r2SCAN + a Boltzmann size-effect model gives hexagonal intermetallic SrAg₅ (space group P6/mmm) ((10-11) top surface, current along [-12-10], single crystal with fully diffuse surfaces) (remark: not checked against measurements; its bulk resistivity comes from a calculation that missed its lab check) a 295 K resistivity of a 5 nm-thick film of 24.3 uOhm cm, a 295 K resistivity of a 10 nm-thick film of 17.5 uOhm cm and a 295 K resistivity of a 20 nm-thick film of 13.8 uOhm cm.